Computed values

At the optPBE-vdW level, ZrNb2WS8 in P3m1 shows a volume of 20.7 Å³ per atom.

According to HSE06+D3(BJ), Hf3PtSe8 in P-3m1 (+1.6% biaxial strain in the (0001) plane) has a lowest optical phonon at the zone centre (negative if imaginary) of 20.02 cm⁻¹.